DFT results

When Ba3Rh4Sn4 [I-43m] is calculated with r2SCAN, the theoretical density is 7.65 g/cm^3, the signed distance to the hull of all other phases (positive above) is 3 meV per atom, the cohesive energy per atom is 4.39 eV atom⁻¹ and the DOS at the Fermi level is 0.51 per eV per atom.
We ran r2SCAN on In2 Lu1 [Cmmm, #65] and found that its theoretical density is 9.26 g/cm^3, its signed distance to the hull of all other phases (positive above) is -12 meV per atom, its cohesive energy per atom is 3.51 eV atom⁻¹ and its DOS at the Fermi level is 0.40 per eV per atom.